Computed values

formula; space group; functional; result
Cu6Ge5O14(CO4); P1; r2SCANh; "calculated least direct gap 3.21 eV; density 3.63 g/cm³; energy above competing phases 84 meV/atom"
RbCaAs; P4/nmm; hybrid DFT (HSE06); calculated least direct gap 2.32 eV
Ti2GeO6; I4_1/amd; hybrid DFT (HSE06); "calculated least direct gap 4.10 eV; density 4.42 g/cm³; energy above competing phases 38 meV/atom"
HfW2O6; Pnma; DFT (r2SCAN); calculated least direct gap 0.55 eV
Be2TiO4; R-3; hybrid DFT (HSE06); calculated least direct gap 5.59 eV
BaSrOTe; P4/nmm; hybrid DFT (HSE06); "calculated least direct gap 2.50 eV; calculated band gap with spin-orbit coupling 2.26 eV"
WMoSe3S; P-3m1; HSE06+D3; "calculated least direct gap 1.80 eV; calculated band gap with spin-orbit coupling 0.97 eV; density 8.29 g/cm³; energy above competing phases 25 meV/atom"
BaIn4O7; Cmcm; hybrid DFT (HSE06); "calculated least direct gap 2.31 eV; calculated band gap with spin-orbit coupling 2.30 eV"
Ag2Si2O5; I4/mcm; hybrid DFT (HSE06); calculated least direct gap 3.07 eV
KNaTa2O6; R3; hybrid DFT (HSE06); "calculated least direct gap 3.76 eV; calculated band gap with spin-orbit coupling 3.63 eV"
Sr3CdO4; I-43m; hybrid DFT (HSE06); calculated least direct gap 3.87 eV
CaMgCl4; P2/m; hybrid DFT (HSE06); calculated least direct gap 6.27 eV